Computed values

gaseous [LiI]2, name: lithium iodide dimer; ωB97X-D3(BJ); Hirshfeld charge on each Li atom: 0.35 e; Hirshfeld charge on each I atom: -0.35 e
gaseous [(LiF)2]⁺, doublet, cation of: lithium fluoride dimer; ωB97X-D3(BJ); Hirshfeld charge on each Li atom: 0.69 e; Hirshfeld charge on each F atom: -0.19 e; Hirshfeld spin population on each Li atom: 0.00; Hirshfeld spin population on each F atom: 0.50
gaseous [(LiH)2]⁺, doublet, cation of: lithium hydride dimer; ωB97X-D3(BJ); Hirshfeld charge on each Li atom: 0.66 e; least positive Hirshfeld charge on one H atom: -0.17 e; most positive Hirshfeld charge on one H atom: -0.16 e; Hirshfeld spin population on each Li atom: 0.14; lowest Hirshfeld spin population on one H atom: 0.36; highest Hirshfeld spin population on one H atom: 0.37